DFT (PBEsol) run on Be2Sn2P3As (space group C2) finished: elastic-constant Debye temperature TD = 406.0 K, reciprocal of the direction-averaged inverse hole effective mass = 0.207 m₀